V_N near the Si3N4/GaN interface on the polar faces of GaN, 1.5 Å inside the a-Si3N4 layer, measured from interface 1 with the Ga-face (0001) of GaN by HSE06 (remark: one site in one model; the defect moves or rebonds away from this site; this method missed its lab check) => transition level above valence band of GaN (+1/-1) 2.30 eV
an O vacancy with added 2 H near the interface of SiO2 on the polar faces of GaN, 1.4 Å into the amorphous SiO2 from interface 2, the N face, (000-1), of GaN against SiO2 by TASK (remark: one site in one model; includes a wider rearrangement of the stack; the same calculation in HSE06 missed its lab check) => transition level above valence band of GaN (+2/0) 1.87 eV
V_N carrying 2 extra H atoms near the Al2O3/GaN(0001) heterointerface, Al2O3/GaN interface 2, nitrogen-polar (000-1) orientation of the GaN, 0.9 Å into the GaN by r²SCAN (remark: one site in one model; one charge is only metastable; the passivant doesn't stay bonded at the defect; the defect moves or rebonds away from this site; includes a wider rearrangement of the stack; an unsure charge correction; the same calculation in HSE06 missed its lab check) => transition level above valence band of GaN (+4/+3) -1.48 eV
a Ga vacancy near the interface of pseudomorphic Al0.25Ga0.75N on GaN(0001), 4.2 Å into the Al0.25Ga0.75N from interface 1, the Ga face, (0001), of GaN against Al0.25Ga0.75N by r²SCAN (remark: one site in one model; the same calculation in HSE06 missed its lab check) => transition level above valence band of GaN (0/-1) 0.94 eV, transition level above valence band of GaN (-1/-2) 1.31 eV, transition level above valence band of GaN (-2/-3) 1.69 eV
N vacancy with added H near the Al2SiO5/GaN(0001) interface, Al2SiO5/GaN interface 2, nitrogen-polar (000-1) orientation of the GaN, 0.8 Å into the GaN by TASK (remark: one site in one model; the glass itself may hold the carrier; the passivant doesn't stay bonded at the defect; includes a wider rearrangement of the stack; its depth differs with its charge; the same calculation in HSE06 missed its lab check) => transition level above valence band of GaN (+4/+2) 0.15 eV
Ga vacancy near the interface of a HfO2 layer on a GaN(0001) substrate, interface 1: Ga-polar GaN(0001) against HfO2, site 6.1 Å into GaN with 4 N neighbours by TASK (remark: one site in one model; the same calculation in HSE06 missed its lab check) => transition level above valence band of GaN (0/-1) 0.81 eV